Computed values

Q: What does PBEsol give for neutral V_C (site 1 of 6) in trigonal ordered Sn0.5Si0.5C (space group P3m1) (supercell size: 36 atoms, reference: pure elements)?
A: The defect formation enthalpy ΔH_f is 1.1 eV.

Task: estimate the RPBE result for a neutral C-on-Si antisite in TiSiC2 (space group R3m) (28-atom cell, from the pure elements) (remark: doubtful: it includes the strain energy of another functional's geometry).
Answer: defect formation enthalpy ΔH_f 4.1 eV

Task: estimate the PBE result for a neutral Te vacancy (site 3 of 4) in W3MoS4Te4 (space group P3m1) (36-atom cell, from the pure elements) (remark: doubtful: it includes the strain energy of another functional's geometry).
Answer: defect formation enthalpy ΔH_f 1.6 eV

Q: What does MACE-MPA-0 (machine-learned potential) give for a neutral Li interstitial in CaIn2As2 (space group P63/mmc) (30-atom cell, from the pure elements)?
A: The defect formation enthalpy ΔH_f is -0.4 eV.